Calculated properties

Formula, Symmetry, Case, Method, Result
HfZr2PdNi3Sb4, Pm, -1.6% biaxial strain in the (001) plane, DFT (r2SCAN), distance from hafnium to the furthest atom in its first coordination sphere 3.348 Å; perpendicular strain ε⊥ along the (001) normal 1.459 %
Ti2HfS4Se2, Cm, at 8 GPa, r²SCAN+D3(BJ), distance from hafnium to the furthest atom in its first coordination sphere 2.598 Å; volume change -13.08 %
Nb3HfO8, Pmmm, +2% uniaxial strain along [100], DFT (r2SCAN), distance from hafnium to the furthest atom in its first coordination sphere 2.068 Å; average Poisson strain -0.686 %
HfTiAu2, C2/m, +2.4% uniaxial strain along [100], DFT (r2SCAN), distance from hafnium to the furthest atom in its first coordination sphere 3.836 Å; average Poisson strain -0.741 %
HfZr2Rh3, Immm, -1% biaxial strain parallel to (001), DFT (r2SCAN), distance from hafnium to the furthest atom in its first coordination sphere 2.705 Å; perpendicular strain ε⊥ along the (001) normal 0.988 %
monoclinic hafnium oxide, P21/c, -2.25% biaxial strain parallel to (001), DFT-PBEsol, distance from hafnium to the furthest atom in its first coordination sphere 2.241 Å; perpendicular strain ε⊥ along the (001) normal 2.274 %